crystal	case	method	remark	electric quadrupole coupling constant C_Q of the O-17 nucleus [MHz]
amorphous indium gallium zinc oxide with an atomic ratio of In:Ga:Zn = 2:1:2	O atom (bonded to 2 In and 2 Zn; 3.14 Å from the defect) at an O vacancy holding one H (charge -1; as H on metal; the missing O was bonded to 1 In, 1 Ga and 1 Zn; nearest metals Ga at 1.5 Å, Zn at 1.9 Å, In at 2.0 Å, Zn at 3.4 Å and Zn at 3.7 Å)	LAK on r²SCAN geometries	such values missed their lab check; a learned potential made the glass; it may ionize in a larger cell; metals trap two of the electrons, and in HSE06 such forms are almost never as stable as charge +1	1.83
amorphous indium zinc oxide with an atomic In:Zn ratio of 1:2	O atom (bonded to 3 In and 1 Zn; 3.49 Å from the defect) at interstitial H (charge -1; as a hydroxyl; nearest metals Zn at 2.2 Å, Zn at 2.2 Å, Zn at 2.6 Å, In at 2.7 Å and In at 2.9 Å)	HSE06 on r²SCAN geometries	such values missed their lab check; a learned potential made the glass; it may ionize in a larger cell; metals trap two of the electrons, and in HSE06 such forms are almost never as stable as charge +1	2.98